Simulation summary

Crystal; Method; Remark; 0 K thermochemical threshold energy [eV]
the gas-phase dissociative electron attachment e⁻ + IrH(CO)2 → Ir(CO)2⁻ + H; B2GP-PLYP-D3(BJ)//ωB97X-D3(BJ); not checked against measurements; 0.39
the gas-phase dissociative electron attachment e⁻ + IrO2 → IrO + O⁻; CCSD(T)//ωB97X-D3(BJ); "not checked against measurements; some of this molecule's thresholds have a large triples correction; includes a large, rough spin-orbit shift; a ground state's spin is unsure"; 4.34